Computed values

With PET-OMat-S (machine-learned potential), we obtain for Cu₃CdPd₂ (P4/mmm) a lowest zone-center optical phonon frequency (negative if imaginary) of 92.59 cm^-1.

Calculations on ZrHfN₂O (I4mm) (P = 9 GPa) with GGA-PBEsol yield a lowest zone-center optical phonon frequency (negative if imaginary) of 121.6 cm^-1.

With GGA-PBEsol, we obtain for Y₂O₃ (Pbcn) (P = 15 GPa) a lowest zone-center optical phonon frequency (negative if imaginary) of 84.75 cm^-1, a mean clamped-ion dielectric constant of 4.428 and a direction-averaged n(0) of 2.104. As measured, Y2O3 (Ia-3) at ambient pressure has an electronic permittivity of 3.64 and a refractive index of 1.892 (electronic long-wavelength limit, extrapolated from dispersion).

Calculations on LuLaSi₂O₇ (C2) with r2SCAN meta-GGA yield a lowest zone-center optical phonon frequency (negative if imaginary) of 59.05 cm^-1, a mean clamped-ion dielectric constant of 3.183 and a direction-averaged n(0) of 1.784.